Compound & Symmetry & Case & Theory & Energy relative to the unstrained cell [meV/atom] & Uniaxial stress, positive in tension [GPa] \\
\hline
monoclinic ZrSe$_3$ & P2$_1$/m & uniaxially strained by -0.75% along [100] & r2SCAN+D3(BJ) & 0.472 & -0.796 \\